With DFT-LDA, we obtain for Sc3C2F (P-3m1) (P-3m1 order with 17% unlike pairs) (remark: doubtful: it includes the strain energy of another functional's geometry) an energy relative to the P-3m1 order with 33% unlike pairs of 311.1 meV/atom.
Calculations on trigonal Ta2GeC (#156) with SevenNet-l3i5 (machine-learned potential) yield an elastic constant C44 of 14.10 GPa, a Poisson's ratio (Hill average) of 0.414, a longitudinal speed of sound in a polycrystal of 3.893 km/s, a transverse speed of sound in a polycrystal of 1.487 km/s and an elastic Debye temperature of 196.5 K.
Calculations on orthorhombic scandium cadmium indium oxide ScCdInO4 (#74) (+3% uniaxial strain along [100]) with GGA-PBE yield a volume of 14.1 Å³/atom.
With PET-OMat-S (machine-learned potential), we obtain for HgCr2S4 (Fd-3m) (-3% uniaxial strain along [110]) an energy relative to the unstrained cell of 4.861 meV/atom and a uniaxial stress, positive in tension of -2.592 GPa.
With SevenNet-0 (machine-learned potential), we obtain for HfZrO4 (P-421m) a volume of 13.0 Å³/atom.
Calculations on orthorhombic Fe-Co-In-Al compound Fe3Co6InAl2 (#71) with MACE-MPA-0 (machine-learned potential) yield a volume of 12.2 Å³/atom.
With rVV10, we obtain for monoclinic PdSeS (#14) a lowest optical phonon at the zone centre (negative if imaginary) of 29.51 cm⁻¹.
With GGA-PBEsol, we obtain for a 2D form of lead oxide PbO (+3% uniaxial strain in its plane, at right angles to a shortest lattice vector, other dimensions held) an ionization energy of 4.61 eV.